Simulation summary

N on Si's site with added H near the interface of nitrided SiO2 on Si(001), 2.6 Å into the Si from interface 1 | r2SCAN (remark: one site in one model; the passivant doesn't stay bonded at the defect; this method missed its lab check) | bond length Si-H (q = 0): 1.469 Å | ν̃_harm(Si-H), charge state 0: 2322 cm-1 | anharmonic Si-H stretch vibration wavenumber, q = 0: 2259 cm-1 | harmonic Si-D stretching-mode wavenumber in the 0 charge state: 1670 cm-1 | anharmonic Si-D stretch wavenumber at charge state 0: 1638 cm-1
a Si vacancy with added 4 H near the interface of Si4O5N2 on Si(001), 1.0 Å into the Si from interface 1 | r2SCAN (remark: one site in one model; this method missed its lab check) | bond length Si-H (q = 0): 1.483 Å | ν̃_harm(Si-H), charge state 0: 2213 cm-1 | anharmonic Si-H stretch vibration wavenumber, q = 0: 2148 cm-1 | harmonic Si-D stretching-mode wavenumber in the 0 charge state: 1593 cm-1 | anharmonic Si-D stretch wavenumber at charge state 0: 1559 cm-1